Computed values

AgBC4N4 [P-43m], +1.6% biaxial strain in the (001) plane | HSE12 | theoretical direct gap E_g,dir 6.620 eV | median energy of optical transitions 10.42 eV
Si6H16O4P2 [P-1] | HSE06+D3(BJ) | theoretical direct gap E_g,dir 4.713 eV